First-principles data

crystal & case & functional & remark & participation of the named motion in the band [%] \\
\hline
a-SiO$_2$ (4.1 OH/nm²) & band of the rock of CH2 bonded to C and N (mixed with the rock of CH2 bonded to two C; bend of OH bonded to Si; the higher in wavenumber of 2 such; one mode per cell) at the reacting site after the step O-H* + SiMe3(NC4H8) → O-SiMe2(NC4H8)* + CH4, 1.5 nm² cell & r2SCAN+rVV10 & one small patch, and a learned potential made the glass; the product may have lower forms & 38 \\